amorphous HfO2 bearing 6.7 OH groups per square nanometer, surface O atom (bonded to 2 H and Hf; donating 2 H bonds to O; 2.9 Å below the adsorbate-free surface's top heavy atom) beside reacted BuPO3H2 (split into C4H10O3P (on Hf) and H (on O)), at a coverage of 0.42/nm²
functional: PBEsol ΔSCF on r2SCAN+rVV10 geometries
remark: its lab check passed, but had no case like this; one small patch, and a learned potential made the glass; other products may be lower
core-level O 1s binding energy (from the vacuum level of the adsorbate-free surface, calibrated to one measured line): 536.80 eV
core-level O 1s binding-energy shift (relative to the substrate's own line): 2.29 eV

α-cristobalite SiO2(101) with 4.9 single silanols per nm², surface O atom (bonded to H and Si, and to Ni of the adsorbate; 0.4 Å below the adsorbate-free surface's top heavy atom) beside the adsorbed product of the step O-H* + Ni(iPr-amd)2 → O-Ni(iPr-amd)* + HiPr-amd (iPr-amd = N,N'-diisopropylacetamidinato), coverage 0.61 per nm²
functional: r2SCAN ΔSCF on r2SCAN+rVV10 geometries
remark: its lab check passed, but had no case like this; the product may have lower forms
core-level O 1s binding energy (from the vacuum level of the adsorbate-free surface, calibrated to one measured line): 539.20 eV
core-level O 1s binding-energy shift (relative to the substrate's own line): 1.23 eV
initial-state part of the O 1s shift (relative to the substrate's own line): 1.27 eV
final-state (screening) part of the O 1s shift (relative to the substrate's own line): -0.04 eV